{"compound": "D0a MoNi3", "system": "-2.4% biaxial strain in the (010) plane", "method": "EAM (force field)", "remark": "doubtful: it relaxed to a cell whose proportions differ from the given one's by over 8%", "strain energy [meV atom⁻¹]": 11.82, "average in-plane stress (σxx + σyy)/2 (tensile > 0) [GPa]": -6.637}
{"compound": "WS2", "system": "sheet, +1% biaxial strain in its plane", "method": "r²SCAN", "strain energy [meV atom⁻¹]": 3.302, "average in-plane stress σ2D (+ tensile, − compressive) [N/m]": 1.848}
{"compound": "orthorhombic InS", "space_group": "Pnnm", "system": "+4.5% shear strain between [010] and [001]", "method": "MACE-MPA-0 (machine-learned potential)", "strain energy [meV atom⁻¹]": 2.595, "shearing stress (τ) [GPa]": 0.736}
{"compound": "TiRhCu2", "space_group": "I4/mmm", "system": "+3% uniaxial strain along [100], other dimensions held", "method": "MACE-MPA-0 (machine-learned potential)", "strain energy [meV atom⁻¹]": 8.973, "axial stress under uniaxial loading (tensile positive) [GPa]": 6.989}
{"compound": "orthorhombic BaSrPdAg3Ga4", "space_group": "I2_12_12_1", "system": "+1.5% uniaxial strain along [001]", "method": "PET-MAD-S 1.6 (machine-learned potential)", "strain energy [meV atom⁻¹]": 0.687, "axial stress under uniaxial loading (tensile positive) [GPa]": 0.620}
{"compound": "hexagonal Co3Si", "space_group": "P6_3/mmc", "system": "+3% uniaxial strain along [1-100]", "method": "GFN1-xTB (tight binding)", "strain energy [meV atom⁻¹]": 6.177, "axial stress under uniaxial loading (tensile positive) [GPa]": 5.605}
{"compound": "tetragonal Ti4ZnRh", "space_group": "P4/nmm", "system": "-1.5% uniaxial strain along [110]", "method": "PET-OMAD-S (machine-learned potential)", "strain energy [meV atom⁻¹]": 1.259, "axial stress under uniaxial loading (tensile positive) [GPa]": -1.718}
{"compound": "tetragonal NaCaIrH6", "space_group": "P4/nmm", "system": "-0.8% biaxial strain in the (001) plane", "method": "MS-B86bl", "strain energy [meV atom⁻¹]": 0.550, "average in-plane stress (σxx + σyy)/2 (tensile > 0) [GPa]": -0.874}
{"compound": "beta-Sn", "space_group": "I4_1/amd", "system": "+2.4% uniaxial strain along [001]", "method": "r²SCAN", "remark": "doubtful", "strain energy [meV atom⁻¹]": 2.862}
{"compound": "B11 TiAg", "space_group": "P4/nmm", "system": "-1.6% uniaxial strain along [110]", "method": "HSE", "strain energy [meV atom⁻¹]": 0.953, "axial stress under uniaxial loading (tensile positive) [GPa]": -1.101}
{"compound": "tetragonal CaLiGa3", "space_group": "I-4m2", "system": "-4.5% uniaxial strain along [100]", "method": "PET-OMAD-S (machine-learned potential)", "strain energy [meV atom⁻¹]": 6.988, "axial stress under uniaxial loading (tensile positive) [GPa]": -2.305}
{"compound": "rhombohedral TlCu2InCl6", "space_group": "R-3", "system": "-2.25% uniaxial strain along [11-20], other dimensions held", "method": "PET-OMat-S (machine-learned potential)", "strain energy [meV atom⁻¹]": 1.558, "axial stress under uniaxial loading (tensile positive) [GPa]": -0.734}
{"compound": "Co5Ga4Al", "space_group": "P4/mmm", "system": "-1.5% uniaxial strain along [110]", "method": "GGA-PBEsol", "strain energy [meV atom⁻¹]": 1.729, "axial stress under uniaxial loading (tensile positive) [GPa]": -3.077}
{"compound": "monoclinic AuAgS4", "space_group": "P2/c", "system": "+3% biaxial strain in the (001) plane", "method": "PET-OMat-S (machine-learned potential)", "strain energy [meV atom⁻¹]": 6.030, "average in-plane stress (σxx + σyy)/2 (tensile > 0) [GPa]": 1.434}
{"compound": "Co3Ga", "space_group": "Pm-3m", "system": "-2% biaxial strain in the (001) plane", "method": "SevenNet-l3i5 (machine-learned potential)", "strain energy [meV atom⁻¹]": 3.404, "average in-plane stress (σxx + σyy)/2 (tensile > 0) [GPa]": -2.638}
{"compound": "Sc2Se3", "space_group": "Fddd", "system": "+2% biaxial strain in the (001) plane, other dimensions held", "method": "SG4", "strain energy [meV atom⁻¹]": 6.417, "average in-plane stress (σxx + σyy)/2 (tensile > 0) [GPa]": 2.214}